Ti10O19 (C2/m), (20-9) surface by DFT-PBEsol → E_surf 0.78 J m⁻²
PbNb2Mo4S12 (Pnnm) by r2SCAN+rVV10 → atomic volume 21.2 Å³ per atom
Li16Ni4SiO4(PO4)7 (P1) by r2SCAN+U → atomic volume 10.7 Å³ per atom
La3SnC (Pm-3m) by DFT-r2SCAN → atomic volume 28.5 Å³ per atom
AgTi12B6O6N6 (P-62m), (0001) surface by DFT-r2SCAN → E_surf 0.37 J m⁻²
LuIn3O6 (R32) by DFT-HSE06 → calculated band gap Eg 3.04 eV
HgP2 (P63/mmc) by DFT-HSE06 → calculated minimum direct band gap 0.43 eV, calculated SOC-corrected band gap 0.27 eV
Ir10Au22Be15 (Pm) by DFT-r2SCAN → net magnetization 0.00 μB per atom